According to ωB97M-V/SMD//B3LYP-D4, the ethylenediamine-assisted reaction Si(GeH3)(OH)2-GeH3 + H2O (aq, Si-Ge cleavage, SiGe cluster model) (with 3 extra explicit water molecules and 1 M etchant, via an associative route) (remark: this method missed its lab check; ωB97M-V's barriers for Ge and SiGe are far above those from measured etch rates) has a Gibbs free energy barrier at 25 °C (largest rise from the reactants or any preceding minimum) of 39.6 kJ/mol, a common logarithm of the transition-state theory (TST) rate per bond per second in 1 molar etchant at 25 °C of 5.8 and a log10 of the bimolecular Eyring rate constant per bond (L mol⁻¹ s⁻¹, 25 °C, dilute limit) of 5.8. At the r2SCAN-D4/SMD//B3LYP-D4 level, the Si–N scission reaction between F⁻ and a water-solvated silicon nitride cluster (Si(NHSiH3)F2-NHSiH3) (with 3 extra explicit water molecules and 1 M etchant, via an associative route) (remark: this method missed its lab check; ωB97M-V's Si-N barriers are far below those from measured etch rates) shows a ΔG‡(25 °C, largest rise from reactants or any earlier minimum, incl. off-path) of 60.4 kJ/mol and a common logarithm of the transition-state theory (TST) rate per bond per second in 1 molar etchant at 25 °C of 2.2. According to ωB97M-V/SMD//B3LYP-D4, the aqueous cleavage of the Si-H bond of SiH(SiH3)2-H (a cluster model of silicon) by acid hydrolysis with H3O⁺ (reactants plus 3 explicit H2O, etchant conc. 1 M, direct non-adduct route) (remark: this method missed its lab check; probably too high, as the hydronium must stay beside the bond) has a Gibbs free energy barrier at 25 °C (largest rise from the reactants or any preceding minimum) of 138.9 kJ/mol, a common logarithm of the transition-state theory (TST) rate per bond per second in 1 molar etchant at 25 °C of -11.5 and a log10 of the bimolecular Eyring rate constant per bond (L mol⁻¹ s⁻¹, 25 °C, dilute limit) of -11.5. At the LC-ωPBE-D3(BJ)/SMD//B3LYP-D4 level, the aqueous cleavage of the Ti-O bond of TiF3-OTi(OH)3 (a cluster model of TiO2) by F⁻ (3 further explicit waters, etchant at 1 mol/L, a path on which the metal first binds the new group) (remark: this method missed its lab check; the metal has fewer neighbors than in many solids, so may react far more easily than its film; the metal may hold too few waters; ωB97M-V's barriers on metals are below measured ones; forms with a further bridge, which can be much lower, were left out) shows a Gibbs free energy barrier at 25 °C (largest rise from the reactants or any preceding minimum) of 44.1 kJ/mol and a common logarithm of the transition-state theory (TST) rate per bond per second in 1 molar etchant at 25 °C of 5.1. According to ωB97M-V/SMD//B3LYP-D4, the aqueous cleavage of the Si-H bond of Si(BH3⁻)(SiH3)(OH)-H (a cluster model of silicon with boron) by F⁻ (3 further explicit waters, etchant at 1 mol/L, associative path) (remark: this method missed its lab check; continuum solvation is poor at so high a charge) has a Gibbs free energy barrier at 25 °C (largest rise from the reactants or any preceding minimum) of 105.3 kJ/mol, a common logarithm of the transition-state theory (TST) rate per bond per second in 1 molar etchant at 25 °C of -5.7 and a log10 of the bimolecular Eyring rate constant per bond (L mol⁻¹ s⁻¹, 25 °C, dilute limit) of -5.7. According to ωB97M-V/C-PCM//B3LYP-D4, the hydrolytic cleavage by liquid water of the Si–O bond in Si(NH2)3-OSiH3 (a molecular model of SiO_xN_y) (extra explicit H2O: 3, medium: pure water, mechanism: associative) (remark: this method missed its lab check; probably overstates the barrier, as another protonated group would leave first) has a ΔG‡(25 °C, largest rise from reactants or any earlier minimum, incl. off-path) of 80.9 kJ/mol and a log10(k_Eyring/s⁻¹) per bond at 25 °C in pure water of -1.4. At the LC-ωPBE-D3(BJ)/SMD//B3LYP-D4 level, the aqueous cleavage of the Si-O bond of Si((CH2)3NH2)(OH)2-OSiH3 (a cluster model of a low-k film or a silane's monolayer) by water (extra explicit H2O: 3, medium: pure water, mechanism: associative) (remark: this method missed its lab check) shows a Gibbs free energy barrier at 25 °C (largest rise from the reactants or any preceding minimum) of 70.5 kJ/mol and a log10(k_Eyring/s⁻¹) per bond at 25 °C in pure water of 0.4. At the ωB97M-V/C-PCM//B3LYP-D4 level, the aqueous cleavage of the Si-N bond of Si(NH2)2F-NHSiH3 (a cluster model of silicon nitride) by water (3 further explicit waters, in pure water, an alternative to the lowest path found, associative path) (remark: this method missed its lab check; the vibrations don't confirm a saddle; ωB97M-V's Si-N barriers are far below those from measured etch rates) shows a Gibbs free energy barrier at 25 °C (largest rise from the reactants or any preceding minimum) of 69.1 kJ/mol.